tetragonal Sr$_{2}$TeH$_{2}$ [I4/mmm, no. 139] by r²SCAN+D3(BJ)-ATM+SOC (remark: doubtful) → hole mass (harmonic mean over directions) 0.649 m_e
monoclinic NiCo$_{3}$Se$_{2}$S$_{6}$ [C2/m, no. 12] by rVV10 → volume 16.7 Å³ per atom
Pt2PdTeSe5 [Cm] by HSE06+D3(BJ) → volume 19.7 Å³ per atom
corundum-type gallium oxide by HSE06 → calculated widest gap near the Fermi level 4.640 eV, calculated gap between filled and empty levels 4.640 eV [observed: band gap = 5.1 eV (α, corundum)]
Cu2GeSe3 [P31m], neutral Se vacancy (next to 2 Cu and 2 Ge), 36-atom cell, from the pure elements by HSE06 (remark: doubtful: it includes the strain energy of another functional's geometry) → defect formation energy 0.36 eV
trigonal zirconium titanium nitride ZrTi$_{2}$N$_{3}$ [P-3m1, no. 164], substitutional phosphorus on the nitrogen site (site 4 of 4), 1 in 24 by vdW-DF2 (remark: doubtful: it includes the strain energy of another functional's geometry) → substitution energy 4.06 eV
tetragonal intermetallic V$_{2}$MoAl [P4$_{2}$/mmc, no. 131] by HSE06 → density of states within about 0.4 eV of the Fermi level 0.721 states/eV per atom
Ti2W2C3 [R3m], Nb substituting for Ti (3-fold site), 1 in 8 by r²SCAN+rVV10+SOC → density of states within about 0.4 eV of the Fermi level 0.393 states/eV per atom
monoclinic YSrBS$_{4}$ [P2$_{1}$/m, no. 11], neutral vacancy on the boron sublattice, 28-atom cell by HSE06 (remark: doubtful: the moment doesn't fit the electron count, so bands are partly filled on this k-mesh) → calculated widest gap near the Fermi level 2.385 eV, calculated gap between filled and empty levels 0.000 eV, net spin moment of the cell 0.750 μB, largest spin moment on one atom 0.295 μB
chalcopyrite zinc germanium phosphide [I-42d, no. 122], substitutional bromine on the phosphorus site, 1 in 16 by HSE06 (remark: doubtful) → calculated widest gap near the Fermi level 0.706 eV [observed: undoped ZnGeP2 (chalcopyrite, I-42d): band gap = 2.1 eV]
tetragonal intermetallic MgHf$_{2}$Zr [P4mm, no. 99], substitutional indium on the magnesium site, 1 in 9 by PBEsol → substitution energy -0.91 eV
double perovskite strontium aluminum niobate, substitutional iridium on the niobium site, 1 in 4 by PBEsol → substitution energy 8.15 eV